Computed values

Task: estimate the HSE result for Cs2 I6 Po1(110) in Fm-3m (outermost layer a half layer of I, subsurface Cs₂PoI₂, from the bulk band edges).
Answer: conduction band minimum below the vacuum level 4.48 eV

Q: What does r²SCAN give for the (100) face of CuZrF₆ (copper(II) hexafluorozirconate) in P-1 (outermost layer a half layer of Cu, subsurface F, from the bulk band edges)?
A: The conduction band minimum below the vacuum level is 6.85 eV.

Task: estimate the HSE result for the (100) surface of Mg2B24C in P-4n2 (ending in 2 B over 2 B and B, from the bulk band edges).
Answer: conduction band minimum below the vacuum level 2.73 eV

Task: estimate the r2SCAN+rVV10 result for Ge3 Se1 Te2(10-10) in P3m1 (outermost layer a half layer of GeSe, subsurface GeTe, from the bulk band edges).
Answer: conduction band minimum below the vacuum level 4.12 eV

Task: estimate the r²SCAN result for Ba2 H3 I1(0001) in P-3m1 (outermost layer a half layer of I, subsurface Ba, from the bulk band edges).
Answer: conduction band minimum below the vacuum level 2.55 eV

Task: estimate the HSE result for Ba1 Ga2 Se4(010) in Cccm (outermost layer a half layer of Ba, subsurface Se, from the bulk band edges).
Answer: conduction band minimum below the vacuum level 1.68 eV

Q: What does r²SCAN give for the (110) surface of Sc2IrO6 in P42/mnm (ending in O over 2 O, from the bulk band edges)?
A: The conduction band minimum below the vacuum level is 6.42 eV.

Q: What does HSE give for the (111) face of Y₂(CO₃)₃ (yttrium carbonate) in I2₁3 (outermost layer 3 O, subsurface 3 O, 3 O and 3 C, from the bulk band edges)?
A: The conduction band minimum below the vacuum level is 1.29 eV.

Task: estimate the r²SCAN result for the (20-1) surface of monoclinic Dy2O3 in C2/m (ending in O over O and 2 Dy, from the bulk band edges) (remark: 4f levels left out).
Answer: conduction band minimum below the vacuum level 1.98 eV

Q: What does HSE give for C2 Pd1 Rb2(11-20) in P-3m1 (outermost layer C2 Pd1 Rb2, subsurface C2 Pd1 Rb2, from the bulk band edges)?
A: The conduction band minimum below the vacuum level is 0.98 eV.

Task: estimate the HSE result for the (11-20) face of RbSbF₆ (rubidium hexafluoroantimonate) in R-3 (outermost layer F, subsurface F and F, from the bulk band edges).
Answer: conduction band minimum below the vacuum level 3.79 eV

Q: What does HSE give for the (110) surface of defect chalcopyrite ZnGa2Se4 in I-4 (ending in half a plane of GaSe2 over Se, from the bulk band edges)?
A: The conduction band minimum below the vacuum level is 4.36 eV.

Q: What does HSE give for B2 Fe1 Mn1 O6(011) in P-1 (outermost layer 2 O, subsurface MnFeB₂O₂, from the bulk band edges)?
A: The conduction band minimum below the vacuum level is 5.90 eV.

Q: What does r²SCAN give for the (11-20) surface of NaSr3SbO6 in R-3c (ending in 2 Sr over 2 O, from the bulk band edges)?
A: The conduction band minimum below the vacuum level is 0.31 eV.

Q: What does HSE give for F2 O6 S2 Sn1(010) in P2₁/c (outermost layer 2 O, subsurface S, OF and OF, from the bulk band edges)?
A: The conduction band minimum below the vacuum level is 3.32 eV.

Q: What does HSE give for the (010) face of Ti(CO₃)₂ (titanium(IV) carbonate) in P2₁/c (outermost layer 2 O, subsurface C, from the bulk band edges)?
A: The conduction band minimum below the vacuum level is 6.11 eV.